Simulation summary

amorphous ZrO<sub>2</sub>/amorphous Al<sub>2</sub>O<sub>3</sub> heterostructure, Al atom (bonded to 5 O at 1.78 to 1.97 Å; 1.7 Å from the defect's centre; 3.0 Å into the amorphous Al2O3 from the interface) at an O vacancy (charge +2; 3.1 Å into the amorphous Al2O3 from the interface) in a stack by PBEsol ΔSCF on HSE06 geometries (remark: atoms' shifts narrowly missed their lab check; one small model of the interface; includes a wider rearrangement of the stack; atoms move off their sites; the defect has rebonded away from its first site; the frozen core made Al's shifts 12% off in test molecules) => core-level Al 2p binding-energy shift (relative to the mean line inside the amorphous Al2O3 without the defect) 0.89 eV, initial-state part of the Al 2p shift (relative to the mean line inside the amorphous Al2O3 without the defect) 1.05 eV, final-state (screening) part of the Al 2p shift (relative to the mean line inside the amorphous Al2O3 without the defect) -0.16 eV
wurtzite AlN (space group P63mc), As on Al's site, charge 0, atom: Al with 5 N at 1.93 to 2.06 Å, 4.7 Å from the defect by HSE06 ΔSCF on r2SCAN geometries (remark: such values missed their lab check, which had only other elements) => core-level Al 2p binding-energy shift (relative to the perfect crystal) -0.30 eV
alpha-Al2O3 (space group R-3c), Si on Al's site next to a vacancy of O, charge -1, atom: Al with 5 O at 1.87 to 2.07 Å and 1 Si at 2.34 Å, 2.0 Å from the defect by r2SCAN ΔSCF (remark: such values missed their lab check, which had only other elements) => core-level Al 2p binding-energy shift (relative to the perfect crystal) -1.83 eV, initial-state part of the Al 2p shift (relative to the perfect crystal) -1.35 eV, final-state (screening) part of the Al 2p shift (relative to the perfect crystal) -0.48 eV
amorphous Al<sub>2</sub>O<sub>3</sub>/amorphous SiO<sub>2</sub> heterostructure, Al atom (bonded to 4 O at 1.76 to 1.91 Å and 1 F at 2.02 Å; bonded to the added F; 2.0 Å into the amorphous Al2O3 from the interface) at an O vacancy with added F (charge +1; 0.3 Å into the amorphous Al2O3 from the interface) in a stack by HSE06 ΔSCF (remark: atoms' shifts narrowly missed their lab check; one small model of the interface; includes a wider rearrangement of the stack; the frozen core made Al's shifts 12% off in test molecules) => core-level Al 2p binding-energy shift (relative to the same atom without the defect) 1.69 eV
Al<sub>0.25</sub>Ga<sub>0.75</sub>N(0001)–Al<sub>2</sub>O<sub>3</sub> interface structure, Al atom (bonded to 3 O at 1.78 to 1.88 Å and 1 N at 1.89 Å; 3.5 Å from the defect's centre; 0.9 Å into the amorphous Al2O3 from the interface at the N face (000-1) of Al0.25Ga0.75N) at an O vacancy (charge +2; 2.9 Å into the amorphous Al2O3 from the interface at the N face (000-1) of Al0.25Ga0.75N) in a stack by r2SCAN ΔSCF on HSE06 geometries (remark: atoms' shifts narrowly missed their lab check; one small model of the interface; the glass has partly ordered; includes a wider rearrangement of the stack; atoms move off their sites; the frozen core made Al's shifts 12% off in test molecules; includes this model's interface dipole) => core-level Al 2p binding-energy shift (relative to the mean line inside the Al0.25Ga0.75N without the defect) 2.49 eV